DFT results

cubic Zn$_6$PdNiBa$_2$ (space group Fm$\bar{3}$m) was studied in r²SCAN, where its Ba-site V$_{zz}$ equals 0.00 ×10²¹ V/m², its Ni-site V$_{zz}$ equals 0.00 ×10²¹ V/m², its Pd-site V$_{zz}$ equals 0.00 ×10²¹ V/m², its Zn-site V$_{zz}$ equals -12.3 ×10²¹ V/m², its EFG asymmetry parameter η at the Zn site equals 0.00 and its Zn quadrupolar coupling constant C$_Q$ (absolute value) equals 36.2 MHz.

Within r²SCAN, hexagonal Ga$_2$CaSrSi$_2$ (space group P6$_3$/mmc) is found to have a Si-site V$_{zz}$ of -0.92 ×10²¹ V/m² and an EFG asymmetry parameter η at the Si site of 0.00.